We ran DFT (r2SCAN) on Sc3Co2Pd in P4/mmm (remark: metallic, and in good metals electrons carry most of the heat) and found that its bulk over shear modulus is 1.80, its longitudinal sound speed is 5.56 km/s, its transverse sound speed is 3.14 km/s, its mean sound speed is 3.49 km/s, its Debye temperature is 410 K and its minimum lattice thermal conductivity is 1.0 W/(m K).
When BiCaBa in I4/mmm is calculated with r²SCAN+rVV10 (remark: metallic, and in good metals electrons carry most of the heat), the bulk over shear modulus is 1.40, the longitudinal sound speed is 3.26 km/s, the transverse sound speed is 1.97 km/s, the mean sound speed is 2.18 km/s, the Debye temperature is 191 K and the minimum lattice thermal conductivity is 0.35 W/(m K).
When OsLu2B6 in Pbam is calculated with DFT (r2SCAN) (remark: metallic, and in good metals electrons carry most of the heat), the bulk over shear modulus is 1.08, the longitudinal sound speed is 6.82 km/s, the transverse sound speed is 4.39 km/s, the mean sound speed is 4.82 km/s, the Debye temperature is 663 K and the minimum lattice thermal conductivity is 1.8 W/(m K).
We ran DFT (r2SCAN) on InIrNbLi in F-43m and found that its bulk over shear modulus is 2.20, its longitudinal sound speed is 5.02 km/s, its transverse sound speed is 2.67 km/s, its mean sound speed is 2.98 km/s, its Debye temperature is 353 K and its minimum lattice thermal conductivity is 0.91 W/(m K).
When AlZnPd6 in P4/mmm is calculated with DFT (r2SCAN) (remark: metallic, and in good metals electrons carry most of the heat), the bulk over shear modulus is 4.17, the longitudinal sound speed is 4.71 km/s, the transverse sound speed is 2.01 km/s, the mean sound speed is 2.27 km/s, the Debye temperature is 277 K and the minimum lattice thermal conductivity is 0.82 W/(m K).
We ran r²SCAN+rVV10 on MnSr5S6 in C2/m and found that its bulk over shear modulus is 1.66, its longitudinal sound speed is 5.27 km/s, its transverse sound speed is 3.04 km/s, its mean sound speed is 3.38 km/s, its Debye temperature is 342 K and its minimum lattice thermal conductivity is 0.73 W/(m K).
When RbBiS4C4N4 in P21212 is calculated with DFT (r2SCAN), the bulk over shear modulus is 1.43, the longitudinal sound speed is 2.79 km/s, the transverse sound speed is 1.68 km/s, the mean sound speed is 1.85 km/s, the Debye temperature is 201 K and the minimum lattice thermal conductivity is 0.45 W/(m K).
When Pd5RhTi6 in Immm is calculated with DFT (r2SCAN) (remark: metallic, and in good metals electrons carry most of the heat), the bulk over shear modulus is 2.70, the longitudinal sound speed is 5.54 km/s, the transverse sound speed is 2.76 km/s, the mean sound speed is 3.09 km/s, the Debye temperature is 371 K and the minimum lattice thermal conductivity is 1.0 W/(m K).
We ran DFT (r2SCAN) on ZnSbF6 in R-3 (remark: metallic, and in good metals electrons carry most of the heat) and found that its bulk over shear modulus is 0.69, its longitudinal sound speed is 3.16 km/s, its transverse sound speed is 2.22 km/s, its mean sound speed is 2.41 km/s, its Debye temperature is 295 K and its minimum lattice thermal conductivity is 0.71 W/(m K).
We ran DFT (r2SCAN) on CsCl-type LaHg in Pm-3m (remark: metallic, and in good metals electrons carry most of the heat) and found that its bulk over shear modulus is 3.20, its longitudinal sound speed is 2.88 km/s, its transverse sound speed is 1.35 km/s, its mean sound speed is 1.52 km/s, its Debye temperature is 147 K and its minimum lattice thermal conductivity is 0.33 W/(m K).
We ran r²SCAN+rVV10 on ZrCs2IBr5 in I4mm and found that its bulk over shear modulus is 1.82, its longitudinal sound speed is 2.38 km/s, its transverse sound speed is 1.34 km/s, its mean sound speed is 1.49 km/s, its Debye temperature is 134 K and its minimum lattice thermal conductivity is 0.26 W/(m K).
We ran DFT (r2SCAN) on CuNdS2 in P21/c and found that its bulk over shear modulus is 1.91, its longitudinal sound speed is 4.92 km/s, its transverse sound speed is 2.73 km/s, its mean sound speed is 3.04 km/s, its Debye temperature is 334 K and its minimum lattice thermal conductivity is 0.79 W/(m K).
When GaLa6Si2 in Immm is calculated with DFT (r2SCAN) (remark: metallic, and in good metals electrons carry most of the heat), the bulk over shear modulus is 1.87, the longitudinal sound speed is 3.52 km/s, the transverse sound speed is 1.97 km/s, the mean sound speed is 2.19 km/s, the Debye temperature is 209 K and the minimum lattice thermal conductivity is 0.43 W/(m K).
We ran DFT (r2SCAN) on Mg2NbB6 in P6/mmm (remark: metallic, and in good metals electrons carry most of the heat) and found that its bulk over shear modulus is 1.05, its longitudinal sound speed is 10.5 km/s, its transverse sound speed is 6.81 km/s, its mean sound speed is 7.47 km/s, its Debye temperature is 1058 K and its minimum lattice thermal conductivity is 3.0 W/(m K).
When CaSr2AsN in P4/mmm is calculated with r²SCAN+rVV10, the bulk over shear modulus is 1.22, the longitudinal sound speed is 5.41 km/s, the transverse sound speed is 3.39 km/s, the mean sound speed is 3.73 km/s, the Debye temperature is 383 K and the minimum lattice thermal conductivity is 0.81 W/(m K).
When YBS3 in P21/c is calculated with DFT (r2SCAN), the bulk over shear modulus is 1.93, the longitudinal sound speed is 5.51 km/s, the transverse sound speed is 3.05 km/s, the mean sound speed is 3.40 km/s, the Debye temperature is 377 K and the minimum lattice thermal conductivity is 0.90 W/(m K).